| formula | case | functional | remark | C_Q (e²qQ/h) of ¹⁷O [MHz] |
|---|---|---|---|---|
| InGaZnO4 in the amorphous phase | O atom (bonded to 1 In and 2 Ga; 2.67 Å from the defect) at interstitial H (charge -1; as H on metal; nearest metals In at 1.9 Å, Ga at 2.0 Å, Zn at 2.6 Å, Ga at 3.1 Å and Zn at 3.4 Å) | LAK on r2SCAN geometries | such values missed their lab check; a learned potential made the glass; usually not the lowest form at this charge | 4.19 |